Si5H12 on the (101) face of low-cristobalite SiO2 bearing 4.9 single silanol groups per nm², molecular adsorption, coverage 0.61 nm⁻² by r2SCAN+rVV10 => deformation energy of the surface 0.01 eV, deformation energy of the adsorbate 0.02 eV, interaction energy between the deformed adsorbate and the deformed surface -0.59 eV, non-local dispersion part of the adsorption energy -0.37 eV
SiMe3(NHSiMe3) adsorbed on bare W(110), coverage 0.88 per nm², intact by r2SCAN+rVV10 (remark: at best metastable, as a reacted form is lower in r2SCAN+rVV10) => deformation energy of the surface 0.19 eV, deformation energy of the adsorbate 0.56 eV, interaction energy between the deformed adsorbate and the deformed surface -1.76 eV, non-local dispersion part of the adsorption energy -0.88 eV
HBr adsorbed on Cl-terminated Ge(100)-(2×1) with one Cl per dimer atom, molecular adsorption, coverage 0.78 nm⁻² by r2SCAN+rVV10 => deformation energy of the surface 0.00 eV, deformation energy of the adsorbate 0.00 eV, interaction energy between the deformed adsorbate and the deformed surface -0.17 eV, non-local dispersion part of the adsorption energy -0.09 eV, ΔZPE of adsorption 0.02 eV, highest normal-mode wavenumber of the adsorbate in the harmonic approximation 2603 cm⁻¹
HNMe2 adsorbed on Ru(0001), with a quarter layer of O in hcp hollows (2×2), molecular adsorption, coverage 0.99 nm⁻² by r2SCAN+rVV10 => deformation energy of the surface 0.09 eV, deformation energy of the adsorbate 0.06 eV, interaction energy between the deformed adsorbate and the deformed surface -1.82 eV, non-local dispersion part of the adsorption energy -0.42 eV
atomic N adsorbed on fluorinated α-Al2O3(0001), with 15.3 bridging F per nm², adsorbate surface density 0.73 × 10¹⁸ m⁻² by r2SCAN+rVV10 => deformation energy of the surface 0.00 eV, interaction energy between the deformed adsorbate and the deformed surface -0.07 eV, non-local dispersion part of the adsorption energy -0.05 eV, ΔZPE of adsorption 0.01 eV
HNEt2 adsorbed on bare monoclinic ZrO2(-111), molecular adsorption, coverage 0.75 nm⁻² by r2SCAN+rVV10 => deformation energy of the surface 0.20 eV, deformation energy of the adsorbate 0.16 eV, interaction energy between the deformed adsorbate and the deformed surface -1.91 eV, non-local dispersion part of the adsorption energy -0.44 eV
atomic O adsorbed on TiN(111), with a full layer of O in the places of the next N, and H on one O in three, adsorbate surface density 1.08 × 10¹⁸ m⁻² by r2SCAN+rVV10 (remark: an idealized termination; a bond of the surface opens) => deformation energy of the surface 2.95 eV, interaction energy between the deformed adsorbate and the deformed surface -9.23 eV, non-local dispersion part of the adsorption energy 0.05 eV, ΔZPE of adsorption 0.08 eV, highest normal-mode wavenumber of the adsorbate in the harmonic approximation 672 cm⁻¹
Si(OEt)4 adsorbed on β-Si3N4(0001) with 6.0 NH2 and 6.0 NH per nm², molecular adsorption, coverage 0.67 nm⁻² by r2SCAN+rVV10 => deformation energy of the surface 0.02 eV, deformation energy of the adsorbate 0.05 eV, interaction energy between the deformed adsorbate and the deformed surface -0.90 eV, non-local dispersion part of the adsorption energy -0.51 eV
H2O on clean GaSb(110), molecular adsorption, coverage 0.63 nm⁻² by r2SCAN+rVV10 => deformation energy of the surface 0.12 eV, deformation energy of the adsorbate 0.01 eV, interaction energy between the deformed adsorbate and the deformed surface -0.96 eV, non-local dispersion part of the adsorption energy -0.11 eV, ΔZPE of adsorption 0.09 eV, highest normal-mode wavenumber of the adsorbate in the harmonic approximation 3622 cm⁻¹
atomic H adsorbed on 4H-SiC(0001), with one OH on each top Si atom, adsorbate surface density 1.02 × 10¹⁸ m⁻² by r2SCAN+rVV10 (remark: an idealized termination) => deformation energy of the surface 0.00 eV, interaction energy between the deformed adsorbate and the deformed surface -0.06 eV, non-local dispersion part of the adsorption energy -0.03 eV, ΔZPE of adsorption 0.03 eV, highest normal-mode wavenumber of the adsorbate in the harmonic approximation 212 cm⁻¹
NO adsorbed on bare β-Ga2O3(010), coverage 0.73 per nm², intact by r2SCAN+rVV10 (remark: the surface is metastable, as it has a lower form; a bond of the surface opens) => deformation energy of the surface 4.15 eV, deformation energy of the adsorbate 2.14 eV, interaction energy between the deformed adsorbate and the deformed surface -7.21 eV, non-local dispersion part of the adsorption energy -0.16 eV, ΔZPE of adsorption 0.09 eV, highest normal-mode wavenumber of the adsorbate in the harmonic approximation 1204 cm⁻¹
amorphous Si2N2O surface (NH2: 1.7 nm⁻², OH: 3.4 nm⁻², NH: 3.4 nm⁻²) with adsorbed SiH2Cl2, molecular adsorption, coverage 0.85 nm⁻² by r2SCAN+rVV10 (remark: one small patch, and a learned potential made the glass; the surface is metastable, as it has a lower form) => deformation energy of the surface 0.02 eV, deformation energy of the adsorbate 0.04 eV, interaction energy between the deformed adsorbate and the deformed surface -0.56 eV, non-local dispersion part of the adsorption energy -0.27 eV, ΔZPE of adsorption 0.03 eV, highest normal-mode wavenumber of the adsorbate in the harmonic approximation 2328 cm⁻¹
H2O on hydroxylated monoclinic HfO2(-111) with 2.3 terminal and 2.3 bridging OH per nm², molecular adsorption, coverage 0.76 nm⁻² by r2SCAN+rVV10 => deformation energy of the surface 0.27 eV, deformation energy of the adsorbate 0.05 eV, interaction energy between the deformed adsorbate and the deformed surface -1.72 eV, non-local dispersion part of the adsorption energy -0.15 eV, ΔZPE of adsorption 0.12 eV, highest normal-mode wavenumber of the adsorbate in the harmonic approximation 3743 cm⁻¹
HfCl4 adsorbed on bare zinc-blende ZnS(110), coverage 0.82 per nm², intact by r2SCAN+rVV10 => deformation energy of the surface 0.49 eV, deformation energy of the adsorbate 1.23 eV, interaction energy between the deformed adsorbate and the deformed surface -3.04 eV, non-local dispersion part of the adsorption energy -0.45 eV, ΔZPE of adsorption 0.02 eV, highest normal-mode wavenumber of the adsorbate in the harmonic approximation 381 cm⁻¹
atomic N adsorbed on Mo(110), with half a layer of O in threefold hollows (2×1), adsorbate surface density 0.89 × 10¹⁸ m⁻² by r2SCAN+rVV10 => deformation energy of the surface 0.98 eV, interaction energy between the deformed adsorbate and the deformed surface -6.96 eV, non-local dispersion part of the adsorption energy -0.13 eV, ΔZPE of adsorption 0.09 eV, highest normal-mode wavenumber of the adsorbate in the harmonic approximation 649 cm⁻¹
H2 on pristine freestanding graphene, molecular adsorption, coverage 0.77 nm⁻² by r2SCAN+rVV10 => deformation energy of the surface 0.00 eV, deformation energy of the adsorbate 0.00 eV, interaction energy between the deformed adsorbate and the deformed surface -0.05 eV, non-local dispersion part of the adsorption energy -0.03 eV, ΔZPE of adsorption 0.02 eV, highest normal-mode wavenumber of the adsorbate in the harmonic approximation 4404 cm⁻¹
HfCp(NMe2)3 adsorbed on amorphous InGaZnO4 with 6.9 OH per nm², molecular adsorption, coverage 0.86 nm⁻² by r2SCAN+rVV10 (remark: one small patch, and a learned potential made the glass; the surface is metastable, as it has a lower form) => deformation energy of the surface 1.57 eV, deformation energy of the adsorbate 1.82 eV, interaction energy between the deformed adsorbate and the deformed surface -5.88 eV, non-local dispersion part of the adsorption energy -0.97 eV
NO on the fully Si–CH3 terminated Si(111) surface, molecular adsorption, coverage 0.87 nm⁻² by r2SCAN+rVV10 (remark: the gap nearly closes, so it's sensitive to the cell and method; at best metastable, as a reacted form is lower in r2SCAN+rVV10) => deformation energy of the surface 0.00 eV, deformation energy of the adsorbate 0.00 eV, interaction energy between the deformed adsorbate and the deformed surface -0.11 eV, non-local dispersion part of the adsorption energy -0.07 eV, ΔZPE of adsorption 0.01 eV, highest normal-mode wavenumber of the adsorbate in the harmonic approximation 1922 cm⁻¹
CF2 adsorbed on Ir(111)-(2×2)-O with 0.25 ML O in fcc hollows, molecular adsorption, coverage 0.98 nm⁻² by r2SCAN+rVV10 (remark: at best metastable, as a reacted form is lower in r2SCAN+rVV10) => deformation energy of the surface 0.33 eV, deformation energy of the adsorbate 0.01 eV, interaction energy between the deformed adsorbate and the deformed surface -3.37 eV, non-local dispersion part of the adsorption energy -0.25 eV, ΔZPE of adsorption 0.10 eV, highest normal-mode wavenumber of the adsorbate in the harmonic approximation 1228 cm⁻¹
MoCl5 adsorbed on bare cubic TaN(100), distorted, coverage 0.65 per nm², intact by r2SCAN+rVV10 (remark: the thin slab distorts; the surface is metastable, as it has a lower form) => deformation energy of the surface 1.73 eV, deformation energy of the adsorbate 2.72 eV, interaction energy between the deformed adsorbate and the deformed surface -12.39 eV, non-local dispersion part of the adsorption energy -0.83 eV
C2H2 on 2×1-reconstructed Si0.5Ge0.5(100) with both atoms of each dimer capped by one H, molecular adsorption, coverage 0.82 nm⁻² by r2SCAN+rVV10 (remark: one random arrangement of the alloy; at best metastable, as a reacted form is lower in r2SCAN+rVV10) => deformation energy of the surface 0.01 eV, deformation energy of the adsorbate 0.00 eV, interaction energy between the deformed adsorbate and the deformed surface -0.15 eV, non-local dispersion part of the adsorption energy -0.12 eV, ΔZPE of adsorption 0.02 eV, highest normal-mode wavenumber of the adsorbate in the harmonic approximation 3513 cm⁻¹
TiBr4/anatase-TiO2(101), clean surface, molecular adsorption, coverage 0.86 nm⁻² by r2SCAN+rVV10 => deformation energy of the surface 2.56 eV, deformation energy of the adsorbate 3.78 eV, interaction energy between the deformed adsorbate and the deformed surface -8.10 eV, non-local dispersion part of the adsorption energy -0.69 eV, ΔZPE of adsorption 0.03 eV, highest normal-mode wavenumber of the adsorbate in the harmonic approximation 401 cm⁻¹
HBr on clean Cu(100), molecular adsorption, coverage 0.99 nm⁻² by r2SCAN+rVV10 (remark: at best metastable, as a reacted form is lower in r2SCAN+rVV10) => deformation energy of the surface 0.00 eV, deformation energy of the adsorbate 0.01 eV, interaction energy between the deformed adsorbate and the deformed surface -0.31 eV, non-local dispersion part of the adsorption energy -0.16 eV, ΔZPE of adsorption 0.01 eV, highest normal-mode wavenumber of the adsorbate in the harmonic approximation 2439 cm⁻¹
Si2Cl6 adsorbed on bare Co(0001), coverage 1.19 per nm², intact by r2SCAN+rVV10 (remark: at best metastable, as a reacted form is lower in r2SCAN+rVV10) => deformation energy of the surface 0.01 eV, deformation energy of the adsorbate 0.08 eV, interaction energy between the deformed adsorbate and the deformed surface -0.77 eV, non-local dispersion part of the adsorption energy -0.62 eV